Task: estimate the PET-MAD-S 1.6 (machine-learned potential) result for LiAgCl2 (Pmmn).
Answer: average volume per atom 19.4 Å³/atom